Calculated properties

crystal  system  theory  remark  ΔE per added molecule (2.58 → 3.45 molecules/nm², ΔE < 0 favorable) [eV]
anatase-type TiO₂ with a clean exposed (101) plane  ordered monolayer of the alcohol C8H18O (R-OH → RO* + H*, R = octyl, H* on a surface anion)  optB88-vdW on rev-vdW-DF2 geometries  not checked against measurements; a small difference, which magnifies errors; at one density or more, protons moved, so the layer isn't quite the equation's product  -1.8